Computed values

Si(001)-(2×1):H surface, apart from the reacting sites, reaction SiH3CH3(g) → SiH3* + CH3* (dissociative adsorption) at the two atoms of one dimer (bare Si and bare Si), lateral cell area of 2.36 nm² by transition-state theory on HSE06-D3(BJ)//r²SCAN+rVV10 (remark: r2SCAN+rVV10 missed its lab check on barriers) => log₁₀ of the first-order rate constant for reaction from the adsorbed state, in s⁻¹, at 800 °C 6.6, log₁₀ of the first-order rate constant for reaction from the adsorbed state, in s⁻¹, at 1000 °C 7.5
OH-terminated α-cristobalite SiO₂(101), 4.9 single SiOH/nm², reaction O-Ru(C5H5)* + H2 → O-RuH* + CpH (co-reactant's ligand exchange; following O-H* + RuCp2 → O-Ru(C5H5)* + CpH; the grafted Ru is bonded to one O and one OH of the surface), lateral cell area of 1.63 nm² by transition-state theory on HSE06-D3(BJ)//r²SCAN+rVV10 (remark: r2SCAN+rVV10 missed its lab check on barriers; a spin crossing wasn't calculated; the products lie above the transition state) => log₁₀ of the first-order rate constant for reaction from the adsorbed state, in s⁻¹, at 300 °C -0.9, log₁₀ of the first-order rate constant for reaction from the adsorbed state, in s⁻¹, at 400 °C 1.1
otherwise H-covered Si(110), reaction F* + H* → HF(g) (recombinative desorption) at two bonded surface atoms (Si-F and Ge-H), 1.25 nm² cell by transition-state theory on HSE06-D3(BJ)//r²SCAN+rVV10 (remark: r2SCAN+rVV10 missed its lab check on barriers; the products lie above the transition state) => decadic logarithm of the unimolecular rate constant in s⁻¹ for barrier crossing at 400 °C -7.1, decadic logarithm of the unimolecular rate constant in s⁻¹ for barrier crossing at 600 °C -2.4, decadic logarithm of the unimolecular rate constant in s⁻¹ for barrier crossing at 800 °C 0.6, decadic logarithm of the unimolecular rate constant in s⁻¹ for barrier crossing at 1000 °C 2.6
β-Si₃N₄(0001) with 6.0 surface NH₂ and 6.0 surface NH species per square nanometre, reaction N-H* + Ru(EtCp)2 → N-Ru(EtCp)* + EtCpH (first ligand exchange), lateral cell area of 1.50 nm² by transition-state theory on HSE06-D3(BJ)//r²SCAN+rVV10 (remark: r2SCAN+rVV10 missed its lab check on barriers) => log₁₀ of the first-order rate constant for reaction from the adsorbed state, in s⁻¹, at 100 °C -28.0, log₁₀ of the first-order rate constant for reaction from the adsorbed state, in s⁻¹, at 200 °C -19.4, log₁₀ of the first-order rate constant for reaction from the adsorbed state, in s⁻¹, at 300 °C -13.9, log₁₀ of the first-order rate constant for reaction from the adsorbed state, in s⁻¹, at 400 °C -9.9